Simulation summary

At the GGA-PBEsol level, Ru2IrRhCo3 (Pm) shows a mean bond length at the Rh site for 12-fold coordination of 2.616 angstrom and a mean bond length at the Ir site for 12-fold coordination of 2.614 angstrom.
At the N12-SX level, InAl3P3As (Cm) shows a calculated Eg (direct) of 2.603 eV.
According to r2SCAN+D3(BJ), S substituting for Se in 2H-NbSe2 (P63/mmc) (1 in 16) has a lattice parameter along the a axis of 3.458 angstrom, a cell length c of 12.83 angstrom, a ⟨d⟩ from the doped site to its 3 NNs of 2.446 angstrom and a relative change in volume per atom of -0.657 %.
At the GGA-PBEsol level, the (100) Ba₂Cd₂Cu₂S₅ surface (C2/m) (6.6-Å-thick slab) shows a surface formation energy of 0.5 J m⁻².